First-principles data

Calculations on the point defect Vac_O^{×} (site 3 of 3) in magnesium yttrium zirconium oxide MgY2ZrO6 (P2_1/c) (relative to the pure elements, supercell of 40 atoms) with MACE-MPA-0 (machine-learned potential) yield a defect formation enthalpy ΔHf of 6.2 eV.
With PBEsol, we obtain for the point defect Bi_Ca^{×} in intermetallic SrCaAgBi (F-43m) (relative to the pure elements, supercell of 32 atoms) a defect formation enthalpy ΔHf of 2.0 eV.